Relaxed structures from a DFT study of the reaction O-P(NMe2)2* + H2O → O-P(NMe2)(OH)* + HNMe2 (co-reactant's ligand exchange; following O-H* + P(NMe2)3 → O-P(NMe2)2* + HNMe2; the grafted P is bonded to one O of the surface) on α-cristobalite SiO2(101) with 4.9 single silanols per nm²

They can include metastable forms, forms that only their symmetry keeps from distorting, and reference structures, such as a clean host or a free molecule. Many lattices were held, and may come from another functional. Learned potentials proposed many of the starting structures, and made any amorphous part.

A slab (4 C, 27 H, 2 N, 64 O, 1 P and 32 Si atoms), relaxed in r2SCAN+rVV10 with the first 40 atoms held:
130
Lattice="12.8567 0 0 -2.0524 12.6918 0 0 0 25" pbc="T T F"
H 7.08 2.814 6
H 3.353 5.987 6
H -0.375 9.16 6
H 8.755 12.333 6
H 1.73 0.184 6.474
H 10.859 3.357 6.474
H 7.132 6.53 6.474
H 3.405 9.703 6.474
O 5.86 1.102 7.332
O 2.133 4.275 7.332
O 11.262 7.448 7.332
O 7.535 10.621 7.332
Si 6.589 2.542 7.355
Si 2.862 5.715 7.355
Si -0.866 8.888 7.355
Si 8.264 12.061 7.355
Si 2.254 0.295 7.843
O 9.267 0.518 7.774
Si 11.383 3.467 7.843
O 5.539 3.691 7.774
Si 7.656 6.64 7.843
O 1.812 6.864 7.774
Si 3.929 9.813 7.843
O 10.941 10.037 7.774
O 0 2.816 7.898
O 9.129 5.989 7.898
O 5.402 9.162 7.898
O 1.675 12.335 7.898
Si 5.232 0.017 8.345
O 2.383 1.84 8.29
Si 1.505 3.19 8.345
O 11.512 5.013 8.29
Si 10.634 6.363 8.345
O 7.785 8.186 8.29
Si 6.907 9.536 8.345
O 4.058 11.358 8.29
O 7.806 2.577 8.414
O 4.078 5.75 8.414
O 0.351 8.923 8.414
O 9.481 12.096 8.414
Si 9.111 1.722 8.85
Si 10.772 11.238 8.844
O 10.41 2.68 8.864
Si 5.378 4.891 8.857
O 6.681 5.847 8.866
Si 1.649 8.064 8.853
O 2.954 9.018 8.869
O -0.771 12.182 8.87
O 5.263 0.632 9.844
O 1.546 3.84 9.816
O 10.684 7.012 9.819
O 6.921 10.144 9.842
O 10.478 10.671 10.326
O 8.959 1.153 10.352
O 5.187 4.309 10.354
O 1.434 7.495 10.352
O 0.191 2.081 11.209
O 9.228 5.313 11.182
O 1.813 11.608 11.234
Si 4.639 0.345 11.305
Si 0.915 3.531 11.261
Si 10.015 6.726 11.251
O 5.511 8.496 11.332
Si 6.304 9.911 11.314
O -0.152 4.69 11.623
O 8.992 7.918 11.608
O 3.6 1.522 11.69
O 5.318 11.133 11.673
O -0.337 10.138 11.848
Si 11.052 10.81 11.826
Si 9.461 1.371 11.878
Si 5.682 4.494 11.888
Si 1.93 7.643 11.885
O 10.934 0.756 12.125
O 7.169 3.897 12.094
O 3.405 7.03 12.067
O 9.578 2.938 12.26
Si 8.708 4.295 12.338
O 5.779 6.054 12.292
O 2.02 9.198 12.339
Si 1.156 10.558 12.27
O -1.63 12.353 12.277
O 5.785 0.335 12.446
Si 12.494 1.074 12.362
O 2.087 3.577 12.368
O 11.175 6.712 12.381
Si 4.932 7.427 12.41
O 7.491 9.909 12.416
Si -0.376 5.833 12.747
O 8.407 0.615 12.826
Si 3.379 2.692 12.795
O 4.671 3.668 12.845
O 0.901 6.825 12.835
Si 8.796 9.026 12.775
O 10.079 10.017 12.845
Si 5.121 12.264 12.827
O 1.09 11.282 13.726
O -0.103 1.777 13.813
O 8.908 5.026 13.788
O 4.986 8.035 13.912
H 0.832 1.827 14.081
H 9.807 4.982 14.146
O 2.959 2.086 14.235
O -0.722 5.133 14.179
H 8.641 7.335 14.219
O 8.54 8.296 14.201
H 5.814 8.419 14.222
H -0.405 4.23 14.304
O 5.058 11.641 14.309
H 3.334 1.266 14.644
H 4.178 11.356 14.639
H -0.061 8.379 14.972
H -0.66 10.036 15.118
P 1.971 11.127 15.091
H -0.691 12.318 15.159
H 2.208 7.833 15.592
C -0.043 9.279 15.6
N 1.328 9.746 15.768
N 1.294 12.527 15.833
C -0.152 12.571 16.073
C 2.244 8.716 16.242
H 3.267 9.096 16.241
H 1.619 0.895 16.368
H -0.49 9.029 16.569
H 5.171 0.192 16.816
H -0.452 11.883 16.875
C 4.099 0.253 17.018
H 3.848 1.292 17.252
H 1.983 8.41 17.262
H 1.817 12.325 17.896

A slab (4 C, 27 H, 2 N, 64 O, 1 P and 32 Si atoms), relaxed in r2SCAN+rVV10 with the first 40 atoms held:
130
Lattice="12.8567 0 0 -2.0524 12.6918 0 0 0 25" pbc="T T F"
H 7.08 2.814 6
H 3.353 5.987 6
H -0.375 9.16 6
H 8.755 12.333 6
H 1.73 0.184 6.474
H 10.859 3.357 6.474
H 7.132 6.53 6.474
H 3.405 9.703 6.474
O 5.86 1.102 7.332
O 2.133 4.275 7.332
O 11.262 7.448 7.332
O 7.535 10.621 7.332
Si 6.589 2.542 7.355
Si 2.862 5.715 7.355
Si -0.866 8.888 7.355
Si 8.264 12.061 7.355
Si 2.254 0.295 7.843
O 9.267 0.518 7.774
Si 11.383 3.467 7.843
O 5.539 3.691 7.774
Si 7.656 6.64 7.843
O 1.812 6.864 7.774
Si 3.929 9.813 7.843
O 10.941 10.037 7.774
O 0 2.816 7.898
O 9.129 5.989 7.898
O 5.402 9.162 7.898
O 1.675 12.335 7.898
Si 5.232 0.017 8.345
O 2.383 1.84 8.29
Si 1.505 3.19 8.345
O 11.512 5.013 8.29
Si 10.634 6.363 8.345
O 7.785 8.186 8.29
Si 6.907 9.536 8.345
O 4.058 11.358 8.29
O 7.806 2.577 8.414
O 4.078 5.75 8.414
O 0.351 8.923 8.414
O 9.481 12.096 8.414
Si 1.645 8.058 8.841
Si 10.781 11.241 8.848
Si 9.109 1.719 8.856
O 10.409 2.678 8.865
Si 5.377 4.894 8.859
O 6.682 5.847 8.865
O 2.948 9.018 8.87
O -0.771 12.193 8.866
O 5.231 0.639 9.844
O 1.532 3.868 9.8
O 10.651 7.011 9.823
O 6.95 10.159 9.832
O 1.402 7.402 10.296
O 8.948 1.142 10.357
O 5.185 4.352 10.371
O 10.588 10.679 10.35
O 0.148 2.159 11.213
Si 0.878 3.605 11.241
Si 4.619 0.422 11.322
O 9.222 5.359 11.268
Si 10.005 6.776 11.281
O 5.462 8.538 11.27
Si 6.296 9.929 11.286
O 1.749 11.71 11.328
O -0.183 4.771 11.589
O 9 7.988 11.635
O 5.307 11.161 11.609
O 3.611 1.626 11.707
Si 1.945 7.602 11.801
Si 9.435 1.366 11.89
Si 5.677 4.561 11.905
Si 11.094 10.885 11.872
O 3.417 6.978 11.973
O 10.922 0.777 12.139
O 7.145 3.927 12.112
O 2.089 9.184 12.092
O -0.306 10.214 12.083
O 9.532 2.936 12.254
O 2.06 3.686 12.333
O 5.802 6.121 12.319
Si 1.254 10.536 12.314
O -1.604 12.446 12.266
O 5.793 0.403 12.434
Si 12.474 1.141 12.365
Si 8.686 4.306 12.385
O 11.186 6.794 12.388
Si 4.912 7.47 12.362
O 7.443 9.908 12.425
Si -0.376 5.896 12.741
O 8.398 0.579 12.845
Si 3.345 2.813 12.788
O 0.919 6.872 12.82
Si 8.803 9.107 12.796
O 10.042 10.148 12.846
Si 5.086 12.252 12.791
O 4.637 3.78 12.868
O -0.132 1.849 13.817
O 1.599 10.924 13.848
O 8.847 4.957 13.866
O 5.003 8.106 13.852
H 5.002 9.067 13.96
H 0.804 1.934 14.074
O 2.885 2.229 14.229
H 9.751 5.086 14.186
O -0.704 5.179 14.166
O 4.911 11.462 14.189
H -0.422 4.262 14.267
O 8.732 8.452 14.273
H 8.168 7.681 14.393
H 3.196 1.342 14.541
H 4.108 11.613 14.751
P 1.309 11.921 15.079
H 0.396 9.239 15.243
H -1.326 9.648 15.18
H 2.798 9.445 15.387
C -0.391 9.817 15.728
N -0.06 11.237 15.732
H 10.817 11.958 15.653
N 2.726 11.474 15.949
H 1.232 0.452 16.166
C -1.121 12.096 16.236
C 2.958 10.062 16.271
H 3.996 9.935 16.591
H 4.832 0.691 16.829
H -0.519 9.444 16.752
H 2.3 9.717 17.08
C 2.974 12.343 17.101
H -1.34 11.87 17.287
H 4.022 12.254 17.401
H 2.343 12.08 17.961

A slab (4 C, 27 H, 2 N, 64 O, 1 P and 32 Si atoms), relaxed in r2SCAN+rVV10 with the first 40 atoms held:
130
Lattice="12.8567 0 0 -2.0524 12.6918 0 0 0 25" pbc="T T F"
H 7.08 2.814 6
H 3.353 5.987 6
H -0.375 9.16 6
H 8.755 12.333 6
H 1.73 0.184 6.474
H 10.859 3.357 6.474
H 7.132 6.53 6.474
H 3.405 9.703 6.474
O 5.86 1.102 7.332
O 2.133 4.275 7.332
O 11.262 7.448 7.332
O 7.535 10.621 7.332
Si 6.589 2.542 7.355
Si 2.862 5.715 7.355
Si -0.866 8.888 7.355
Si 8.264 12.061 7.355
Si 2.254 0.294 7.843
O 9.266 0.518 7.774
Si 11.383 3.467 7.843
O 5.539 3.691 7.774
Si 7.656 6.64 7.843
O 1.812 6.864 7.774
Si 3.929 9.813 7.843
O 10.942 10.037 7.774
O 0 2.816 7.898
O 9.129 5.989 7.898
O 5.402 9.162 7.898
O 1.675 12.335 7.898
Si 5.232 0.017 8.345
O 2.383 1.84 8.29
Si 1.505 3.19 8.345
O 11.512 5.013 8.29
Si 10.634 6.363 8.345
O 7.785 8.186 8.29
Si 6.907 9.536 8.345
O 4.058 11.358 8.29
O 7.806 2.577 8.414
O 4.078 5.75 8.414
O 0.351 8.923 8.414
O 9.48 12.096 8.414
Si 10.771 11.238 8.845
Si 9.111 1.722 8.85
O 10.41 2.68 8.863
Si 5.378 4.891 8.857
O 6.68 5.847 8.866
Si 1.649 8.065 8.853
O 2.954 9.019 8.869
O -0.771 12.182 8.871
O 5.266 0.632 9.843
O 1.546 3.838 9.818
O 10.684 7.014 9.817
O 6.921 10.148 9.84
O 10.477 10.67 10.326
O 8.96 1.152 10.351
O 5.187 4.31 10.354
O 1.439 7.495 10.353
O 0.188 2.083 11.214
O 9.227 5.317 11.181
Si 10.014 6.73 11.25
O 1.809 11.614 11.23
Si 4.641 0.347 11.305
Si 0.916 3.532 11.265
O 5.512 8.5 11.33
Si 6.303 9.916 11.312
O -0.147 4.694 11.628
O 8.991 7.921 11.606
O 3.605 1.527 11.686
O 5.317 11.138 11.671
O -0.337 10.139 11.849
Si 11.051 10.809 11.827
Si 9.461 1.374 11.876
Si 5.684 4.497 11.886
Si 1.933 7.649 11.886
O 10.933 0.756 12.126
O 7.171 3.9 12.093
O 3.408 7.038 12.077
O 9.581 2.942 12.256
Si 8.71 4.297 12.337
O 5.782 6.057 12.287
O 2.022 9.206 12.334
Si 1.156 10.564 12.268
O -1.631 12.353 12.274
O 5.783 0.334 12.448
Si 12.492 1.074 12.364
O 2.088 3.574 12.373
O 11.175 6.716 12.379
Si 4.938 7.431 12.41
O 7.493 9.918 12.41
Si -0.375 5.84 12.748
O 8.405 0.622 12.824
Si 3.384 2.693 12.794
O 4.672 3.674 12.844
O 0.901 6.833 12.834
Si 8.792 9.03 12.772
O 10.079 10.016 12.846
Si 5.123 12.267 12.828
O 1.095 11.287 13.725
O -0.103 1.769 13.818
O 8.912 5.028 13.787
O 5.005 8.038 13.912
H 0.83 1.814 14.089
H 9.81 4.982 14.145
O 2.973 2.083 14.236
O -0.724 5.146 14.182
H 8.645 7.34 14.22
O 8.522 8.299 14.196
H 5.847 8.391 14.223
H -0.393 4.25 14.32
O 5.069 11.646 14.31
H 3.365 1.273 14.643
H 4.191 11.346 14.634
H -0.037 8.354 14.981
H -0.624 10.016 15.132
P 2.001 11.114 15.072
H -0.649 12.321 15.174
H 2.243 7.806 15.526
C 0 9.258 15.603
N 1.376 9.719 15.736
N 1.339 12.502 15.846
H 3.327 9.061 16.149
C -0.105 12.56 16.09
C 2.302 8.686 16.18
H 1.678 0.884 16.395
H -0.426 9.015 16.584
H 5.222 0.126 16.833
H -0.412 11.868 16.886
C 4.151 0.191 17.039
H 2.07 8.374 17.205
H 3.909 1.224 17.302
H 1.865 12.241 17.9

A slab (4 C, 27 H, 2 N, 64 O, 1 P and 32 Si atoms), relaxed in r2SCAN+rVV10 with the first 40 atoms held:
130
Lattice="12.8567 0 0 -2.0524 12.6918 0 0 0 25" pbc="T T F"
H 7.08 2.814 6
H 3.353 5.987 6
H -0.375 9.16 6
H 8.755 12.333 6
H 1.73 0.184 6.474
H 10.859 3.357 6.474
H 7.132 6.53 6.474
H 3.405 9.703 6.474
O 5.86 1.102 7.332
O 2.133 4.275 7.332
O 11.262 7.448 7.332
O 7.535 10.621 7.332
Si 6.589 2.542 7.355
Si 2.862 5.715 7.355
Si -0.866 8.888 7.355
Si 8.264 12.061 7.355
Si 2.254 0.295 7.843
O 9.267 0.518 7.774
Si 11.383 3.467 7.843
O 5.539 3.691 7.774
Si 7.656 6.64 7.843
O 1.812 6.864 7.774
Si 3.929 9.813 7.843
O 10.941 10.037 7.774
O 0 2.816 7.898
O 9.129 5.989 7.898
O 5.402 9.162 7.898
O 1.675 12.335 7.898
Si 5.232 0.017 8.345
O 2.383 1.84 8.29
Si 1.505 3.19 8.345
O 11.512 5.013 8.29
Si 10.634 6.363 8.345
O 7.785 8.186 8.29
Si 6.907 9.536 8.345
O 4.058 11.358 8.29
O 7.806 2.577 8.414
O 4.078 5.75 8.414
O 0.351 8.923 8.414
O 9.481 12.096 8.414
Si 10.773 11.24 8.841
Si 9.109 1.719 8.854
O 10.409 2.677 8.864
Si 5.377 4.892 8.858
O 6.682 5.845 8.867
Si 1.649 8.066 8.852
O 2.955 9.018 8.869
O -0.77 12.183 8.87
O 5.265 0.635 9.844
O 1.548 3.842 9.815
O 10.656 6.998 9.829
O 6.969 10.144 9.834
O 10.491 10.671 10.323
O 8.947 1.137 10.352
O 5.17 4.332 10.361
O 1.425 7.509 10.354
O 0.165 2.094 11.194
O 1.824 11.593 11.213
Si 4.644 0.332 11.303
Si 0.908 3.534 11.256
O 9.251 5.303 11.254
Si 10.021 6.727 11.286
O 5.524 8.477 11.277
Si 6.331 9.884 11.287
O -0.145 4.7 11.622
O 5.322 11.101 11.601
O 3.606 1.5 11.709
O 9.001 7.918 11.665
Si 11.067 10.829 11.818
Si 9.445 1.335 11.883
Si 5.67 4.495 11.897
Si 1.941 7.647 11.881
O -0.326 10.146 11.856
O 3.422 7.041 12.026
O 10.928 0.734 12.117
O 7.153 3.885 12.069
Si 12.484 1.08 12.347
O 9.541 2.896 12.278
O 5.764 6.046 12.346
Si 1.169 10.562 12.269
O -1.608 12.377 12.252
O 5.793 0.297 12.445
O 2.082 3.559 12.361
Si 8.688 4.265 12.373
O 11.208 6.729 12.387
Si 4.949 7.439 12.387
O 2.031 9.2 12.357
O 7.481 9.883 12.422
O 8.409 0.536 12.829
Si 3.373 2.682 12.8
O 4.661 3.659 12.848
Si -0.355 5.837 12.756
O 0.931 6.821 12.839
Si 8.821 9.056 12.812
O 10.086 10.065 12.842
Si 5.117 12.191 12.785
O 1.122 11.322 13.709
O -0.12 1.783 13.8
O 8.81 4.932 13.849
O 5.119 8.069 13.874
H 5.127 9.029 13.988
H 0.813 1.839 14.071
O 2.944 2.09 14.244
O -0.677 5.136 14.189
H 9.702 5.077 14.192
O 5.008 11.414 14.202
H -0.428 4.207 14.281
O 8.729 8.424 14.296
H 8.085 7.724 14.44
H 4.118 11.368 14.625
H 3.306 1.27 14.659
H -0.038 8.378 14.853
H -0.664 10.021 15.035
P 1.946 11.152 15.106
H -0.731 12.303 15.09
H 2.247 7.856 15.482
C -0.047 9.259 15.508
N 1.315 9.739 15.722
N 1.22 12.518 15.856
C -0.236 12.547 16.031
C 2.237 8.706 16.177
H 3.249 9.108 16.245
H 1.515 0.865 16.326
H -0.511 8.974 16.458
H -0.567 11.846 16.809
H 5.047 0.18 16.93
C 3.967 0.229 17.082
H 1.943 8.34 17.167
H 3.695 1.261 17.322
H 1.649 12.283 17.937

A slab (4 C, 29 H, 2 N, 65 O, 1 P and 32 Si atoms), relaxed in r2SCAN+rVV10 with the first 40 atoms held:
133
Lattice="12.8567 0 0 -2.0524 12.6918 0 0 0 25" pbc="T T F"
H 7.08 2.814 6
H 3.353 5.987 6
H -0.375 9.16 6
H 8.755 12.333 6
H 1.73 0.184 6.474
H 10.859 3.357 6.474
H 7.132 6.53 6.474
H 3.405 9.703 6.474
O 5.86 1.102 7.332
O 2.133 4.275 7.332
O 11.262 7.448 7.332
O 7.535 10.621 7.332
Si 6.589 2.542 7.355
Si 2.862 5.715 7.355
Si -0.866 8.888 7.355
Si 8.264 12.061 7.355
Si 2.254 0.295 7.843
O 9.267 0.518 7.774
Si 11.383 3.467 7.843
O 5.539 3.691 7.774
Si 7.656 6.64 7.843
O 1.812 6.864 7.774
Si 3.929 9.813 7.843
O 10.941 10.037 7.774
O 0 2.816 7.898
O 9.129 5.989 7.898
O 5.402 9.162 7.898
O 1.675 12.335 7.898
Si 5.232 0.017 8.345
O 2.383 1.84 8.29
Si 1.505 3.19 8.345
O 11.512 5.013 8.29
Si 10.634 6.363 8.345
O 7.785 8.186 8.29
Si 6.907 9.536 8.345
O 4.058 11.358 8.29
O 7.806 2.577 8.414
O 4.078 5.75 8.414
O 0.351 8.923 8.414
O 9.481 12.096 8.414
Si 10.773 11.239 8.843
Si 9.109 1.719 8.853
O 10.408 2.678 8.865
Si 5.376 4.892 8.858
O 6.682 5.844 8.867
Si 1.649 8.066 8.853
O 2.955 9.018 8.867
O -0.771 12.185 8.868
O 5.257 0.643 9.838
O 1.543 3.85 9.811
O 10.647 6.997 9.831
O 6.976 10.145 9.831
O 10.501 10.671 10.327
O 8.95 1.134 10.351
O 5.172 4.331 10.365
O 1.435 7.516 10.359
O 0.161 2.117 11.207
O 1.806 11.611 11.215
Si 4.634 0.344 11.297
Si 0.909 3.554 11.257
O 9.228 5.336 11.28
Si 10.016 6.751 11.294
O 5.514 8.505 11.282
Si 6.33 9.909 11.283
O -0.14 4.724 11.623
O 5.343 11.147 11.575
O 3.605 1.524 11.698
O 9.008 7.952 11.669
Si 11.071 10.842 11.825
Si 9.446 1.347 11.88
Si 5.672 4.505 11.898
Si 1.944 7.667 11.889
O -0.325 10.156 11.884
O 10.927 0.746 12.126
O 7.149 3.885 12.093
O 3.425 7.062 12.051
O -1.606 12.394 12.243
O 9.546 2.913 12.254
O 5.763 6.058 12.335
Si 1.172 10.582 12.288
O 5.789 0.308 12.424
Si 12.484 1.094 12.354
O 2.094 3.589 12.351
Si 8.688 4.276 12.384
O 11.205 6.746 12.392
Si 4.956 7.457 12.392
O 2.038 9.22 12.359
O 7.477 9.911 12.42
O 8.395 0.579 12.84
Si 3.367 2.692 12.8
Si -0.355 5.858 12.76
O 0.929 6.845 12.844
Si 8.814 9.087 12.818
Si 5.112 12.214 12.775
O 4.679 3.655 12.866
O 10.085 10.087 12.852
O 1.135 11.34 13.726
O -0.119 1.789 13.81
O 8.801 4.891 13.88
O 5.167 8.079 13.878
H 5.105 9.038 13.998
H 0.813 1.836 14.086
O 2.935 2.107 14.238
H 9.682 5.1 14.213
O -0.678 5.156 14.192
O 5.012 11.389 14.164
H -0.41 4.235 14.297
O 8.7 8.46 14.302
H 5.942 2.589 14.396
H 7.926 7.919 14.492
H 4.153 11.45 14.648
H 3.3 1.295 14.684
H 7.229 1.914 14.842
H 0.109 8.412 14.924
O 6.28 1.927 15.013
H -0.587 10.027 15.128
P 1.99 11.245 15.115
H -0.734 12.293 15.143
H 2.419 7.982 15.549
C 0.072 9.289 15.584
N 1.413 9.829 15.781
N 1.23 12.602 15.842
C -0.218 12.572 16.064
C 2.377 8.836 16.238
H 3.373 9.279 16.3
H 1.501 0.881 16.355
H -0.363 8.979 16.541
H 5.074 0.431 16.812
H -0.494 11.871 16.863
C 4.007 0.378 17.03
H 2.103 8.466 17.232
H 3.663 1.387 17.274
H 1.782 12.421 17.9

A slab (4 C, 29 H, 2 N, 65 O, 1 P and 32 Si atoms), relaxed in r2SCAN+rVV10 with the first 40 atoms held:
133
Lattice="12.8567 0 0 -2.0524 12.6918 0 0 0 25" pbc="T T F"
H 7.08 2.814 6
H 3.353 5.987 6
H -0.375 9.16 6
H 8.755 12.333 6
H 1.73 0.184 6.474
H 10.859 3.357 6.474
H 7.132 6.53 6.474
H 3.405 9.703 6.474
O 5.86 1.102 7.332
O 2.133 4.275 7.332
O 11.262 7.448 7.332
O 7.535 10.621 7.332
Si 6.589 2.542 7.355
Si 2.862 5.715 7.355
Si -0.866 8.888 7.355
Si 8.264 12.061 7.355
Si 2.254 0.295 7.843
O 9.267 0.518 7.774
Si 11.383 3.467 7.843
O 5.539 3.691 7.774
Si 7.656 6.64 7.843
O 1.812 6.864 7.774
Si 3.929 9.813 7.843
O 10.941 10.037 7.774
O 0 2.816 7.898
O 9.129 5.989 7.898
O 5.402 9.162 7.898
O 1.675 12.335 7.898
Si 5.232 0.017 8.345
O 2.383 1.84 8.29
Si 1.505 3.19 8.345
O 11.512 5.013 8.29
Si 10.634 6.363 8.345
O 7.785 8.186 8.29
Si 6.907 9.536 8.345
O 4.058 11.358 8.29
O 7.806 2.577 8.414
O 4.078 5.75 8.414
O 0.351 8.923 8.414
O 9.481 12.096 8.414
Si 1.648 8.064 8.846
Si 10.779 11.241 8.842
Si 9.11 1.719 8.853
O 10.409 2.678 8.864
Si 5.379 4.894 8.855
O 6.682 5.849 8.865
O 2.951 9.021 8.87
O -0.77 12.189 8.869
O 5.221 0.614 9.842
O 1.568 3.842 9.817
O 10.659 7.01 9.824
O 6.922 10.16 9.837
O 1.421 7.465 10.329
O 10.551 10.671 10.333
O 8.958 1.131 10.35
O 5.195 4.336 10.36
O 0.195 2.102 11.202
Si 4.655 0.426 11.34
Si 0.92 3.548 11.257
O 9.237 5.342 11.254
Si 10.021 6.755 11.282
O 5.476 8.538 11.309
Si 6.307 9.93 11.311
O 1.84 11.692 11.471
O -0.153 4.708 11.592
O 3.629 1.629 11.668
O 9.019 7.958 11.657
O 5.321 11.15 11.692
Si 1.963 7.612 11.844
Si -1.737 10.841 11.833
Si 9.486 1.358 11.868
Si 5.711 4.538 11.885
O -0.274 10.163 11.939
O 3.437 6.98 11.986
O 10.965 0.745 12.097
O 7.175 3.891 12.082
O 9.593 2.929 12.221
Si 12.517 1.085 12.35
O 5.84 6.099 12.291
O 2.105 9.171 12.261
O -1.563 12.391 12.262
O 5.888 0.521 12.373
O 2.061 3.599 12.401
Si 8.714 4.277 12.365
O 11.212 6.743 12.381
Si 4.941 7.438 12.376
O 7.49 9.915 12.411
Si 1.231 10.521 12.395
Si -0.351 5.843 12.729
Si 3.399 2.774 12.798
O 0.94 6.818 12.816
Si 8.83 9.097 12.8
O 10.102 10.095 12.836
Si 5.119 12.317 12.799
O 8.47 0.589 12.854
O 4.669 3.773 12.856
O -0.108 1.783 13.811
O 8.854 4.905 13.856
O 5.08 8.007 13.891
O 1.242 10.997 13.954
H 0.812 1.795 14.12
H 4.773 8.9 14.093
O 3.07 2.125 14.244
H -0.42 4.204 14.246
O -0.669 5.134 14.163
H 9.749 5.077 14.176
O 4.837 11.629 14.235
O 8.736 8.471 14.289
H 7.989 7.891 14.473
H -1.077 8.173 14.613
H 3.791 1.62 14.688
H -1.044 9.926 14.784
H 4.232 12.151 14.797
H -0.314 12.289 15.139
C -0.749 8.993 15.261
P 1.757 10.217 15.307
H 0.861 6.85 15.417
N 0.693 8.945 15.449
O 5.008 0.655 15.518
H 2.312 12.666 15.925
C 1.19 7.701 16.021
H 2.283 7.714 16.039
H 5.388 1.158 16.245
H -1.284 8.902 16.216
C -0.107 12.135 16.198
N 1.211 11.514 16.364
H -0.905 11.523 16.638
H 1.942 0.42 16.694
H 0.823 7.559 17.046
C 1.469 11.173 17.762
H 2.457 10.712 17.855
H 0.721 10.473 18.16
H 1.447 12.079 18.375

A slab (4 C, 29 H, 2 N, 65 O, 1 P and 32 Si atoms), relaxed in r2SCAN+rVV10 with the first 40 atoms held:
133
Lattice="12.8567 0 0 -2.0524 12.6918 0 0 0 25" pbc="T T F"
H 7.08 2.814 6
H 3.353 5.987 6
H -0.375 9.16 6
H 8.755 12.333 6
H 1.73 0.184 6.474
H 10.859 3.357 6.474
H 7.132 6.53 6.474
H 3.405 9.703 6.474
O 5.86 1.102 7.332
O 2.133 4.275 7.332
O 11.262 7.448 7.332
O 7.535 10.621 7.332
Si 6.589 2.542 7.355
Si 2.862 5.715 7.355
Si -0.866 8.888 7.355
Si 8.264 12.061 7.355
Si 2.254 0.295 7.843
O 9.267 0.518 7.774
Si 11.383 3.467 7.843
O 5.539 3.691 7.774
Si 7.656 6.64 7.843
O 1.812 6.864 7.774
Si 3.929 9.813 7.843
O 10.941 10.037 7.774
O 0 2.816 7.898
O 9.129 5.989 7.898
O 5.402 9.162 7.898
O 1.675 12.335 7.898
Si 5.232 0.017 8.345
O 2.383 1.84 8.29
Si 1.505 3.19 8.345
O 11.512 5.013 8.29
Si 10.634 6.363 8.345
O 7.785 8.186 8.29
Si 6.907 9.536 8.345
O 4.058 11.358 8.29
O 7.806 2.577 8.414
O 4.078 5.75 8.414
O 0.351 8.923 8.414
O 9.481 12.096 8.414
Si 10.775 11.239 8.844
Si 9.109 1.72 8.853
O 10.409 2.678 8.865
Si 5.376 4.892 8.859
O 6.682 5.844 8.867
Si 1.647 8.066 8.85
O 2.955 9.017 8.869
O -0.772 12.187 8.868
O 5.268 0.642 9.841
O 1.537 3.845 9.813
O 10.656 6.997 9.828
O 6.959 10.133 9.841
O 1.411 7.508 10.349
O 10.516 10.664 10.326
O 8.944 1.143 10.354
O 5.169 4.336 10.366
O 0.129 2.116 11.198
O 9.225 5.304 11.235
O 1.799 11.6 11.172
Si 4.628 0.333 11.291
Si 0.885 3.549 11.25
Si 9.998 6.728 11.274
O 5.497 8.477 11.292
Si 6.314 9.878 11.293
O -0.158 4.726 11.613
O 8.973 7.919 11.634
O 5.311 11.103 11.602
O 3.59 1.504 11.695
Si 11.059 10.838 11.837
Si 9.425 1.346 11.889
Si 5.65 4.5 11.908
Si 1.922 7.654 11.877
O -0.33 10.166 11.927
O 3.394 7.028 12.027
O 10.906 0.747 12.142
O 7.134 3.897 12.099
O -1.629 12.394 12.238
O 9.519 2.907 12.286
O 2.033 9.21 12.337
Si 1.183 10.581 12.265
O 5.767 0.287 12.442
Si 12.466 1.091 12.35
O 2.061 3.57 12.353
Si 8.673 4.28 12.372
O 5.736 6.05 12.362
O 11.17 6.731 12.391
Si 4.914 7.44 12.399
O 7.457 9.869 12.436
O 8.382 0.547 12.827
Si 3.346 2.683 12.784
O 4.637 3.655 12.849
Si -0.38 5.855 12.753
O 0.895 6.851 12.838
Si 8.806 9.041 12.8
O 10.055 10.064 12.826
Si 5.096 12.193 12.783
O 1.255 11.378 13.684
O -0.125 1.798 13.803
O 8.825 4.972 13.837
O 5.045 8.071 13.888
H 5.148 9.025 14
H 0.811 1.824 14.075
O 2.887 2.083 14.221
O -0.699 5.144 14.183
H 9.725 5.073 14.176
O 5.011 11.423 14.207
H -0.411 4.229 14.286
H 8.25 7.53 14.343
O 8.727 8.363 14.266
H 8.332 11.87 14.394
H 3.221 1.257 14.608
H 4.137 11.311 14.637
H -0.642 8.968 14.757
P 1.915 11.056 15.135
H 1.512 7.755 15.325
H 12.161 0.314 15.404
H -0.856 10.623 15.374
C 8.538 11.724 15.457
C -0.391 9.655 15.576
N 1.058 9.779 15.723
H 8.368 10.668 15.687
N 9.922 12.069 15.746
O 1.184 12.401 15.778
C 1.758 8.542 16.048
H 2.838 8.704 16.025
H 7.804 12.318 16.03
H -0.821 9.255 16.499
H 1.485 12.544 16.683
H 1.473 8.198 17.048
C 10.221 11.996 17.164
H -1.598 12.294 17.341
H 10.107 10.962 17.505
H 9.565 12.624 17.793
